Simulation summary

Formula; Symmetry; System; Theory; Distance from the Y atom to its nearest neighbour, Si (charge 0) [Å]; Displacement of the Y atom from the lattice site (charge 0) [Å]; Distance from the Y atom to its nearest neighbour, Si (charge -1) [Å]; Displacement of the Y atom from the lattice site (charge -1) [Å]
ordered Ge₀.₂₅Si₀.₇₅; P4̄m2; Y substitutional on Ge, ordered alloy; HSE06; 2.73; 0.90; 2.76; 0.96